Calculated properties

Task: estimate the DFT (r2SCAN) result for IrMgPtSc (P4mm, tetragonal).
Answer: EFG tensor eigenvalue Vzz for Sc 1.42 ×10²¹ V/m², quadrupole asymmetry parameter for scandium 0.00, modulus of the scandium nuclear quadrupole coupling e²Qq/h 7.55 MHz, highest Sc NQR frequency 1.62 MHz, EFG tensor eigenvalue Vzz for Mg 0.35 ×10²¹ V/m² and quadrupole asymmetry parameter for magnesium 0.00

Q: What does DFT (r2SCAN) give for IrLa2Rh3Sb4 (P-4m2, tetragonal)?
A: The V/N is 21.8 A^3/atom.

Task: estimate the r²SCAN+U result for C2MnO6Zn (R-3, rhombohedral).
Answer: energy offset ΔE to the next same-spin valence band 0.04 eV

Q: What does DFT (r2SCAN) give for K2O21Pb4Si8 (P-1, triclinic)?
A: The minimum Si–O interatomic distance is 1.58 Å, the minimum Pb–O interatomic distance is 2.25 Å and the minimum K–O interatomic distance is 2.71 Å.

Task: estimate the DFT (r2SCAN) result for Ba8Bi6O21 (P-1).
Answer: O 2p orbital occupancy per atom 5.1 and occupied O 2p band centre relative to EF -2.62 eV

Task: estimate the DFT (r2SCAN) result for AgF4Sb (I41md, tetragonal).
Answer: average net Bader charge per Ag atom 0.71 e, average net Bader charge per Sb atom 2.32 e and average net Bader charge per F atom -0.76 e

When AmClO (P4/nmm) is measured, the formation enthalpy is -949.8 kJ/mol (298 K).
Task: estimate the DFT (r2SCAN) result for AmClO (P4/nmm, tetragonal).
Answer: enthalpy of formation -2.97 eV/atom

Q: What does DFT (r2SCAN) give for Cs2H6Pt (Fm-3m, cubic)?
A: The electron effective mass for density of states calculations is 2.2 m₀, the effective DOS Nc (T = 300 K) is 8.1e+19 cm⁻³, the energy offset of the second conduction band from the first is 1.78 eV, the effective mass (holes) is 3.1 m₀, the effective hole mass for density of states calculations is 12 m₀ and the hole effective density of states (Nv) at 300 K is 1.1e+21 cm⁻³.

Task: estimate the DFT (r2SCAN) result for Y2IrCu (Fm-3m).
Answer: mean Y Bader volume 14.9 Å3, mean Ir Bader volume 30.8 Å3 and mean Cu Bader volume 20.3 Å3

Task: estimate the DFT (r2SCAN) result for Li2O2 (Pnma).
Answer: hole effective mass along the b axis 1.4 m₀, effective mass of holes in the a direction 3.1 m₀ and mh* along c 3.6 m₀

Task: estimate the DFT (r2SCAN) result for AlSc3Zn2 (P4/mmm, tetragonal).
Answer: g(EF) 0.72 per eV per atom

Task: estimate the r²SCAN+rVV10 result for Bi2CaGa2 (R-3m, rhombohedral).
Answer: closest Ga–Ga contact distance 2.43 Å, minimum Ga–Bi interatomic distance 2.78 Å and minimum Ca–Bi interatomic distance 3.27 Å

Q: What does DFT (r2SCAN) give for Mg2SiSrZn (I4mm, tetragonal)?
A: The real relative permittivity (n² − k²) at 633 nm is -1.6 and the ε″(633 nm) is 28.

Q: What does r²SCAN+rVV10 give for C9H4ClErN2O8 (P-1, triclinic)?
A: The mean Er Bader volume is 12.3 Å3, the mean C Bader volume is 8.2 Å3, the mean O Bader volume is 15.0 Å3, the mean N Bader volume is 15.1 Å3, the mean H Bader volume is 5.6 Å3 and the mean Cl Bader volume is 5.2 Å3.

Q: What does r²SCAN+rVV10 shifted to the HSE06 gap give for Br2Cl3RbTl4 (Immm, orthorhombic)?
A: The energy at which direct absorption first reaches 1 per micrometre is 3.35 eV, the calculated energy difference ΔE (absorption onset minus band gap) is 0.04 eV, the energy at which direct absorption first reaches 10 per micrometre is 3.95 eV, the optical absorption coefficient for vertical transitions at a wavelength of 589 nm is 0.00 per μm and the limiting efficiency of a 0.5-micrometre-thick solar cell based on the direct absorption spectrum is 2.0 %.

Task: estimate the DFT (r2SCAN) result for AlCGaSc2 (P4/mmm, tetragonal) (remark: metallic, and in good metals electrons carry most of the heat).
Answer: Pugh's ductility index (B/G) 1.23, longitudinal wave speed cL 7.67 km/s, transverse speed of sound 4.79 km/s, average sound speed v_avg 5.28 km/s, ΘD 624 K and minimum lattice thermal conductivity κ_min 1.5 W m-1 K-1